DFT results

1. AlAs (space group F-43m), in shear on (111) along [1-10], other stresses relaxed: DFT (PBEsol) Cauchy shear stress at 1.4% shear strain 0.45 GPa, Cauchy shear stress at 3.5% shear strain 1.11 GPa, Cauchy shear stress at 7% shear strain 2.16 GPa, Cauchy shear stress at 10.5% shear strain 3.11 GPa, Cauchy shear stress at 14% shear strain 3.93 GPa, Cauchy shear stress at 17.5% shear strain 4.60 GPa
2. InP (space group F-43m), in shear on (001) along [110], other stresses relaxed: r2SCAN meta-GGA Cauchy shear stress at 21% shear strain 8.36 GPa, Cauchy shear stress at 24.5% shear strain 9.19 GPa, Cauchy shear stress at 28% shear strain 9.77 GPa, Cauchy shear stress at 31.5% shear strain 10.0 GPa, Cauchy shear stress at 35% shear strain 9.91 GPa, Cauchy shear stress at 38.5% shear strain 8.75 GPa
3. Si (space group Fd-3m), ordered alloy with Al on 1 of 16 Si sites, neutral Si15Al cell of symmetry F-43m, in shear on (111) along [11-2], other stresses relaxed: RPBE Cauchy shear stress at 1.4% shear strain 0.50 GPa, Cauchy shear stress at 3.5% shear strain 1.25 GPa, Cauchy shear stress at 7% shear strain 2.55 GPa, Cauchy shear stress at 10.5% shear strain 3.81 GPa, Cauchy shear stress at 14% shear strain 4.95 GPa, Cauchy shear stress at 17.5% shear strain 5.83 GPa
4. AlN (space group P63mc), ordered alloy with Mg on 1 of 8 Al sites, wurtzite structure, neutral Al7MgN8 cell of symmetry P3m1, in shear on (10-10) along [-12-10], other stresses relaxed: r2SCAN meta-GGA Cauchy shear stress at 1.4% shear strain 0.67 GPa, Cauchy shear stress at 3.5% shear strain 2.66 GPa, Cauchy shear stress at 7% shear strain 6.22 GPa, Cauchy shear stress at 10.5% shear strain 9.52 GPa, Cauchy shear stress at 14% shear strain 12.2 GPa, Cauchy shear stress at 17.5% shear strain 14.1 GPa
5. C (space group Fd-3m), under a constant hydrostatic tension of 2 GPa, in shear on (111) along [11-2], other stresses relaxed, stress and strain counted from the hydrostatic state: r2SCAN meta-GGA Cauchy shear stress at 1.4% shear strain 7.22 GPa, Cauchy shear stress at 3.5% shear strain 17.7 GPa, Cauchy shear stress at 7% shear strain 34.0 GPa, Cauchy shear stress at 10.5% shear strain 48.9 GPa, Cauchy shear stress at 14% shear strain 62.1 GPa, Cauchy shear stress at 17.5% shear strain 73.4 GPa
6. AsGa (space group F-43m), in shear on (001) along [100], other stresses relaxed: DFT (PBEsol) Cauchy shear stress at 21% shear strain 9.51 GPa, Cauchy shear stress at 24.5% shear strain 10.0 GPa, Cauchy shear stress at 26.4% shear strain 10.1 GPa, Cauchy shear stress at 28% shear strain 10.0 GPa, Cauchy shear stress at 29.8% shear strain 9.71 GPa, Cauchy shear stress at 31.5% shear strain 8.86 GPa
7. GaN (space group P6_3mc), wurtzite structure, in shear on (0001) along [1-100], other stresses relaxed: RPBE Cauchy shear stress at 1.4% shear strain 1.22 GPa, Cauchy shear stress at 3.5% shear strain 3.03 GPa, Cauchy shear stress at 7% shear strain 5.96 GPa, Cauchy shear stress at 10.5% shear strain 8.70 GPa, Cauchy shear stress at 14% shear strain 11.2 GPa, Cauchy shear stress at 17.5% shear strain 13.4 GPa
8. NZr (space group Fm-3m), in shear on (001) along [110], other stresses relaxed: RPBE Cauchy shear stress at 1.4% shear strain 1.62 GPa, Cauchy shear stress at 3.5% shear strain 4.07 GPa, Cauchy shear stress at 7% shear strain 8.26 GPa, Cauchy shear stress at 10.5% shear strain 12.6 GPa, Cauchy shear stress at 14% shear strain 16.8 GPa, Cauchy shear stress at 17.5% shear strain 20.6 GPa
9. Ir (space group Fm-3m), in shear on (111) along [1-10], other stresses relaxed: RPBE (remark: past the first instability in r2SCAN) Cauchy shear stress at 12.2% shear strain 19.1 GPa, Cauchy shear stress at 14% shear strain 19.9 GPa, Cauchy shear stress at 15.8% shear strain 19.8 GPa, Cauchy shear stress at 17.5% shear strain 18.7 GPa
10. NTi (space group Fm-3m), in shear on (110) along [001], other stresses relaxed: r2SCAN meta-GGA Cauchy shear stress at 1.4% shear strain 2.58 GPa, Cauchy shear stress at 3.5% shear strain 6.41 GPa, Cauchy shear stress at 7% shear strain 12.7 GPa, Cauchy shear stress at 10.5% shear strain 19.0 GPa, Cauchy shear stress at 14% shear strain 25.5 GPa, Cauchy shear stress at 17.5% shear strain 32.2 GPa
11. AlNi (space group Pm-3m), in shear on (112) along [-1-11], other stresses relaxed: r2SCAN meta-GGA Cauchy shear stress at 1.4% shear strain 0.73 GPa, Cauchy shear stress at 3.5% shear strain 1.64 GPa, Cauchy shear stress at 7% shear strain 2.96 GPa, Cauchy shear stress at 10.5% shear strain 4.10 GPa, Cauchy shear stress at 14% shear strain 4.90 GPa, Cauchy shear stress at 17.5% shear strain 5.58 GPa
12. Cu (space group Fm-3m), in shear on (001) along [100], other stresses relaxed: RPBE Cauchy shear stress at 12.2% shear strain 5.48 GPa, Cauchy shear stress at 14% shear strain 4.60 GPa
13. Pd (space group Fm-3m), in shear on (111) along [11-2], other stresses relaxed: r2SCAN meta-GGA (remark: a lower, probably false magnetic state was set aside) Cauchy shear stress at 17.5% shear strain 1.77 GPa, Cauchy shear stress at 18.4% shear strain 1.81 GPa, Cauchy shear stress at 19.2% shear strain 1.82 GPa, Cauchy shear stress at 21% shear strain 1.81 GPa, Cauchy shear stress at 24.5% shear strain 1.49 GPa
14. Fe (space group Im-3m), in shear on (001) along [100], other stresses relaxed: DFT (PBEsol) (remark: functionals differ widely for this metal) Cauchy shear stress at 18.4% shear strain 18.9 GPa, Cauchy shear stress at 18.8% shear strain 18.9 GPa, Cauchy shear stress at 19.2% shear strain 18.1 GPa
15. HfO2 (space group P2_1/c), baddeleyite structure, axes a < b < c, β = 100°, in shear on (011) along [100], other stresses relaxed: r2SCAN meta-GGA (remark: past the peak, where the crystal may have given way) Cauchy shear stress at 12.2% shear strain 7.94 GPa
16. B2Zr (space group P6/mmm), AlB2-type structure, in shear on (11-22) along [-1-123], other stresses relaxed: r2SCAN meta-GGA Cauchy shear stress at 42% shear strain 39.2 GPa
17. RuAl (space group Pm-3m), in shear on (112) along [11-1], other stresses relaxed: DFT (PBEsol) (remark: past the first instability in r2SCAN) Cauchy shear stress at 21% shear strain 19.4 GPa, Cauchy shear stress at 24.5% shear strain 20.5 GPa, Cauchy shear stress at 28% shear strain 20.7 GPa, Cauchy shear stress at 31.5% shear strain 19.9 GPa
18. Si2W (space group I4/mmm), C11b structure, in shear on (110) along [1-11], other stresses relaxed: RPBE Cauchy shear stress at 1.4% shear strain 2.56 GPa, Cauchy shear stress at 3.5% shear strain 6.33 GPa, Cauchy shear stress at 7% shear strain 12.1 GPa, Cauchy shear stress at 10.5% shear strain 17.1 GPa, Cauchy shear stress at 14% shear strain 21.1 GPa, Cauchy shear stress at 17.5% shear strain 24.0 GPa
19. TaN (space group P-6m2), WC-type structure, under a constant hydrostatic pressure of 8 GPa, in shear on (0001) along [1-100], other stresses relaxed, stress and strain counted from the hydrostatic state: DFT (PBEsol) Cauchy shear stress at 15.7% shear strain 31.4 GPa, Cauchy shear stress at 17.5% shear strain 30.7 GPa, Cauchy shear stress at 21% shear strain 27.5 GPa
20. CoSi2 (space group Fm-3m), fluorite-type structure, in shear on (111) along [-1-12], other stresses relaxed: r2SCAN meta-GGA Cauchy shear stress at 1.4% shear strain 0.84 GPa, Cauchy shear stress at 3.5% shear strain 2.02 GPa, Cauchy shear stress at 7% shear strain 3.78 GPa, Cauchy shear stress at 10.5% shear strain 5.12 GPa
21. CeO2 (space group Fm-3m), fluorite-type structure, in shear on (001) along [110], other stresses relaxed: r2SCAN meta-GGA Cauchy shear stress at 1.4% shear strain 0.76 GPa, Cauchy shear stress at 3.5% shear strain 1.91 GPa, Cauchy shear stress at 7% shear strain 3.75 GPa, Cauchy shear stress at 10.5% shear strain 5.48 GPa, Cauchy shear stress at 14% shear strain 7.06 GPa, Cauchy shear stress at 17.5% shear strain 8.40 GPa
22. Mo (space group Im-3m), under a constant hydrostatic pressure of 8 GPa, in shear on (112) along [-1-11], other stresses relaxed, stress and strain counted from the hydrostatic state: r2SCAN meta-GGA Cauchy shear stress at 1.4% shear strain 2.07 GPa, Cauchy shear stress at 3.5% shear strain 5.20 GPa, Cauchy shear stress at 7% shear strain 9.98 GPa, Cauchy shear stress at 10.5% shear strain 14.0 GPa, Cauchy shear stress at 14% shear strain 16.7 GPa, Cauchy shear stress at 17.5% shear strain 17.7 GPa
23. Ge (space group Fd-3m), in shear on (001) along [110], other stresses relaxed: r2SCAN meta-GGA Cauchy shear stress at 21% shear strain 10.6 GPa, Cauchy shear stress at 24.5% shear strain 11.3 GPa, Cauchy shear stress at 26.8% shear strain 11.4 GPa, Cauchy shear stress at 28% shear strain 11.3 GPa, Cauchy shear stress at 29.8% shear strain 11.1 GPa, Cauchy shear stress at 31.5% shear strain 10.8 GPa